DFT results

1. a-InGaO (In:Ga = 2:1), O atom (bonded to 2 In and 1 Ga; 3.09 Å from the defect) at an O vacancy (charge +2; the missing O was bonded to 3 Ga; nearest metals Ga at 2.2 Å, Ga at 2.5 Å, Ga at 2.6 Å, Ga at 2.8 Å and Ga at 3.1 Å): DFT (r2SCAN) (remark: such values missed their lab check; a learned potential made the glass; the structure isn't a minimum in HSE06) ¹⁷O quadrupolar coupling constant C_Q 5.43 MHz, quadrupolar asymmetry 0.07
2. a-InZnO (In:Zn = 1:2), O atom (bonded to 4 Zn; 2.99 Å from the defect) at an O vacancy with one H 2.5 Å away (charge -1; as H on metal; the missing O was bonded to 1 In and 3 Zn; the metals nearest to the vacant site are In at 1.6 Å, Zn at 1.8 Å, Zn at 1.8 Å, Zn at 2.1 Å and In at 3.4 Å): DFT (r2SCAN) (remark: such values missed their lab check; a learned potential made the glass; it may ionize in a larger cell; metals trap two of the electrons, and in HSE06 such forms are almost never as stable as charge +1) ¹⁷O quadrupolar coupling constant C_Q 1.53 MHz, quadrupolar asymmetry 0.53
3. a-InGaO (In:Ga = 1:1), O atom (of a hydroxyl; neighbours In at 2.17 Å (which has 6 O), In at 2.40 Å (5 O), In at 2.47 Å (6 O); H at 0.972 Å; 0.97 Å from the defect) at an O vacancy holding two H (charge +2; as one H on metal and a hydroxyl; the missing O was bonded to 2 In and 1 Ga; nearest metals Ga at 1.8 Å, In at 2.3 Å, In at 2.9 Å, In at 3.7 Å and Ga at 3.7 Å): HSE06 on r2SCAN geometries (remark: such values missed their lab check; a learned potential made the glass) ¹⁷O quadrupolar coupling constant C_Q -5.89 MHz, quadrupolar asymmetry 0.65
4. a-GaZnO (Ga:Zn = 1:1), O atom (bonded to 4 Zn at 1.91 to 2.05 Å), defect-free, quenched sample 7: HSE06 on r2SCAN geometries (remark: such values missed their lab check; a learned potential made the glass) ¹⁷O quadrupolar coupling constant C_Q 2.23 MHz
5. amorphous InGaZnO4 (cooled at 3 K/ps), O atom (bonded to 1 In, 1 Ga and 2 Zn; 2.81 Å from the defect) at an O vacancy holding one H (charge -1; as H on metal; the missing O was bonded to 2 In and 1 Zn; nearest metals In at 1.8 Å, In at 1.9 Å, Zn at 2.2 Å, Ga at 3.3 Å and Zn at 3.5 Å): DFT (r2SCAN) (remark: such values missed their lab check; a learned potential made the glass; it may ionize in a larger cell; metals trap two of the electrons, and in HSE06 such forms are almost never as stable as charge +1) ¹⁷O quadrupolar coupling constant C_Q 2.61 MHz, quadrupolar asymmetry 0.74
6. amorphous InGaZnO_x (In/Ga/Zn molar ratio 1/3/2), O atom (bonded to 2 Ga and 1 Zn; to 2 Ga and 2 Zn without the defect; 2.15 Å from the defect) at an O vacancy holding one H (charge +1; as H on metal; the missing O was bonded to 2 Ga and 2 Zn; nearest metals Zn at 1.7 Å, Ga at 1.9 Å, Ga at 2.3 Å, Zn at 2.4 Å and Ga at 3.4 Å): HSE06 on r2SCAN geometries (remark: such values missed their lab check; a learned potential made the glass) ¹⁷O quadrupolar coupling constant C_Q 5.85 MHz
7. amorphous Ga-Zn oxide (Ga:Zn = 1:5), O atom (bonded to 4 Zn; 2.86 Å from the defect) at interstitial H (charge -1; as H on metal; nearest metals Zn at 1.7 Å, Zn at 1.8 Å, Zn at 2.8 Å, Zn at 3.3 Å and Zn at 3.4 Å): LAK on r2SCAN geometries (remark: such values missed their lab check; a learned potential made the glass; usually not the lowest form at this charge) ¹⁷O quadrupolar coupling constant C_Q 2.22 MHz
8. amorphous In-Ga-Zn oxide (In:Ga:Zn = 1:1:2), O atom (bonded to 1 In and 2 Ga; 3.37 Å from the defect) at an O vacancy holding one H (charge +1; as H on metal; the missing O was bonded to 2 Ga and 1 Zn; nearest metals Ga at 1.8 Å, Zn at 2.2 Å, Ga at 2.9 Å, Zn at 3.1 Å and Zn at 3.2 Å): HSE06 on r2SCAN geometries (remark: such values missed their lab check; a learned potential made the glass; includes a lasting rearrangement of the glass) ¹⁷O quadrupolar coupling constant C_Q 6.92 MHz
9. amorphous InGaZnO_x (In/Ga/Zn molar ratio 1/2/1), O atom (bonded to 1 In and 2 Ga; 3.30 Å from the defect) at an O vacancy with one H 3.5 Å away (charge -1; as H on metal; the missing O was bonded to 1 In and 2 Ga; the metals nearest to the vacant site are In at 1.5 Å, Ga at 1.7 Å, In at 2.6 Å, Ga at 2.9 Å and Ga at 3.2 Å): HSE06 on r2SCAN geometries (remark: such values missed their lab check; a learned potential made the glass; metals trap two of the electrons, and in HSE06 such forms are almost never as stable as charge +1) ¹⁷O quadrupolar coupling constant C_Q 5.98 MHz
10. amorphous InGaZnO_x (In/Ga/Zn molar ratio 2/3/1), O atom (bonded to 2 In and 1 Ga; to 3 In and 1 Ga without the defect; 2.98 Å from the defect) at an O vacancy holding one H (charge -1; as H on metal; the missing O was bonded to 3 In and 1 Ga; nearest metals Ga at 2.0 Å, In at 2.3 Å, In at 2.3 Å, In at 2.4 Å and Ga at 2.8 Å): LAK on r2SCAN geometries (remark: such values missed their lab check; a learned potential made the glass; it may ionize in a larger cell; metals trap two of the electrons, and in HSE06 such forms are almost never as stable as charge +1; includes a lasting rearrangement of the glass) ¹⁷O quadrupolar coupling constant C_Q 4.79 MHz
11. amorphous form of Ga<sub>2</sub>O<sub>3</sub>, O atom (neighbours Ga at 1.84 Å (which has 4 O), Ga at 1.85 Å (4 O), Ga at 2.11 Å (6 O); 3.77 Å from the defect) at an O vacancy (charge +2; the missing O was bonded to 3 Ga; nearest metals Ga at 1.6 Å, Ga at 2.5 Å, Ga at 2.7 Å, Ga at 3.2 Å and Ga at 3.3 Å): HSE06 on r2SCAN geometries (remark: such values missed their lab check; a learned potential made the glass) ¹⁷O quadrupolar coupling constant C_Q 5.78 MHz, quadrupolar asymmetry 0.50
12. amorphous InGaZnO_x (In/Ga/Zn molar ratio 1/4/1), O atom (bonded to 2 Ga and 2 Zn; 2.68 Å from the defect) at an O vacancy holding two H (charge +2; as one H on metal and a hydroxyl; the missing O was bonded to 1 In, 1 Ga and 2 Zn; nearest metals Zn at 1.9 Å, Zn at 2.0 Å, Ga at 2.2 Å, In at 2.4 Å and Ga at 3.5 Å): LAK on r2SCAN geometries (remark: such values missed their lab check; a learned potential made the glass; the structure isn't a minimum in HSE06) ¹⁷O quadrupolar coupling constant C_Q -2.69 MHz
13. a-GaZnO (Ga:Zn = 5:1), O atom (bonded to 3 Ga and 1 Zn at 1.92 to 2.25 Å), defect-free, quenched sample 4: DFT (r2SCAN) (remark: such values missed their lab check; a learned potential made the glass) ¹⁷O quadrupolar coupling constant C_Q -2.62 MHz, quadrupolar asymmetry 0.33
14. amorphous InGaZnO_x (In/Ga/Zn molar ratio 5/1/3), O atom (neighbours Ga at 1.89 Å (which has 4 O), Zn at 2.02 Å (4 O), In at 2.24 Å (6 O), In at 2.35 Å (5 O); 3.54 Å from the defect) at an O vacancy with one H 3.7 Å away (charge +1; as H on metal; the missing O was bonded to 3 In and 1 Zn; the metals nearest to the vacant site are Zn at 1.6 Å, In at 2.1 Å, In at 2.6 Å, Zn at 3.0 Å and In at 3.0 Å): DFT (r2SCAN) (remark: such values missed their lab check; a learned potential made the glass; the sign means little, as η is near 1) ¹⁷O quadrupolar coupling constant C_Q 1.27 MHz, quadrupolar asymmetry 0.80
15. a-GaZnO (Ga:Zn = 1:2), O atom (bonded to 1 Ga and 3 Zn; 3.12 Å from the defect) at an O vacancy with one H 2.4 Å away (charge -1; as H on metal; the missing O was bonded to 1 Ga and 3 Zn; the metals nearest to the vacant site are Zn at 1.6 Å, Ga at 1.8 Å, Zn at 2.0 Å, Zn at 2.5 Å and Zn at 3.5 Å): LAK on r2SCAN geometries (remark: such values missed their lab check; a learned potential made the glass; metals trap two of the electrons, and in HSE06 such forms are almost never as stable as charge +1) ¹⁷O quadrupolar coupling constant C_Q -3.31 MHz
16. amorphous InGaZnO_x (In/Ga/Zn molar ratio 3/2/1), O atom (bonded to 1 Ga and 2 Zn at 1.82 to 1.93 Å), defect-free, quenched sample 4: HSE06 on r2SCAN geometries (remark: such values missed their lab check; a learned potential made the glass) ¹⁷O quadrupolar coupling constant C_Q -4.04 MHz